Simulation summary

- tetragonal TiV<sub>5</sub>W<sub>2</sub> (space group I4/mmm), substitutional hafnium impurity at the titanium site, 1 out of 4: r2SCAN+D3(BJ)-ATM DOS near E<sub>F</sub> (about ±0.4 eV) 1.337 states/eV per atom
- monoclinic ScCr<sub>2</sub>Te<sub>4</sub> (space group C2/m): HSE12s DOS near E<sub>F</sub> (about ±0.2 eV) 0.153 states/eV per atom, spin polarization P close to the Fermi level 99.99 %, maximum site-projected spin moment 3.742 μ_B
- cubic manganese aluminum (space group Pm-3m): PBEsol+DMFT maximum dynamically screened moment of a d shell in the paramagnetic state 2.500 μ_B, largest instantaneous d-electron local moment 2.923 μ_B
- cubic WCr<sub>4</sub>Al (space group F-43m): r2SCAN DOS near E<sub>F</sub> (about ±0.4 eV) 0.591 states/eV per atom
- orthorhombic CN (space group Pnnm), substitutional cobalt impurity at the carbon site, 1 out of 16: PBEsol+SOC net spin magnetisation per cell 1 μ_B, maximum site-projected spin moment 0.593 μ_B, maximum on-site orbital magnetic moment (absolute value) 0.021 μ_B
- cubic La<sub>3</sub>CePt<sub>16</sub>In<sub>4</sub> (space group P-43m): PBEsol calculated E<sub>g</sub> 0.00 eV
- Ba<sub>4</sub>Ag<sub>2</sub>N, (010) film, ~12 Å thick, indexed on the ordered crystal's axes, outermost Ba replaced by Sr: HSE06 DOS near E<sub>F</sub> (about ±0.2 eV) 0.679 states/eV per atom
- Ba8Sb5Te (space group I-4), neutral Te-on-Sb antisite (site 1 of 2), 28-atom cell, from the pure elements: r2SCAN energy of formation -2.12 eV
- cubic Nb<sub>6</sub>CoRh (space group Pm-3): MACE-MPA-0 (machine-learned potential) B<sub>0</sub> 198 GPa
- Sc6PtTe2 (space group P31m), neutral N interstitial, 27-atom cell: r2SCAN DOS near E<sub>F</sub> (about ±0.4 eV) 0.865 states/eV per atom
- Au4In3Sn3 (space group P3m1), Cu substituting for Au (site 1 of 4), 1 in 12: HSE06 DOS near E<sub>F</sub> (about ±0.4 eV) 0.316 states/eV per atom
- monoclinic SrVO<sub>3</sub> (010) (space group P2<sub>1</sub>/m), thickness t = 4.0 Å: HSEsol calculated E<sub>g</sub> 3.23 eV
- OsRuFe2P4 (space group Pm): MS-B86bl heat of formation -0.44 eV atom⁻¹
- monoclinic ZrTa<sub>2</sub>C<sub>3</sub> (010) (space group C2/c), thickness t = 14.3 Å: MVS electron work function 3.11 eV
- VPd, (001) film, ≈12 Å thick, Pd → Ni substitution at the outermost Pd sites: r2SCAN electron work function 4.94 eV
- rhombohedral Hg<sub>3</sub>ZnTe<sub>4</sub> (space group R3m), substitutional indium impurity at the zinc site, 1 out of 4: LDA (remark: doubtful: it includes the strain energy of another functional's geometry) substitutional energy 0.54 eV